First-principles data

(001) KO3Ta surface in C2/c, No. 15, slab thickness = 10.5 Å | r2SCAN | ionisation energy: 6.43 eV
BaZn3Ga in I4mm, (100) surface, 4.5 Å film | r2SCAN+D3(BJ)-ATM+SOC | E_vac − EF: 2.88 eV
ordered CdS0.2Se0.8 in I-4, No. 82, neutral Cd monovacancy (V(Cd)) (next to 1 S and 3 Se), supercell size: 30 atoms, reference: pure elements | PBEsol (remark: doubtful) | defect formation energy: 3.50 eV
V16SiC4 in C2/m, neutral V vacancy (site 2 of 6), 42-atom cell | r2SCAN+D3(BJ)-ATM | density of states within about 0.4 eV of the Fermi energy: 0.773 states/eV per atom